Simulation summary

At the r2SCAN+rVV10 level, a substrate-free Hf0.5Zr0.5O2 film with a thickness of 6 cation layers, cut parallel to the (001) plane of the polar Pca21 crystal (polar axis c, Hf and Zr in alternate planes, with 2 × (O replaced by NH) on each face per 26 Å² cell, faces named by its polarization as cut) (remark: not checked against measurements; the film left that phase as it relaxed, and what it became depends on the search) shows a mean bond distance from O to its 3 nearest-neighbor cations at the surface the polarization points toward of 2.07 angstrom and a mean Bader partial charge on oxygen atoms bridging 3 cations at the face toward which the polarization points of -1.29 e.